## hexagonal AlBN2 (space group P-6m2)
LDA results
V/N: 10.3 Å3/atom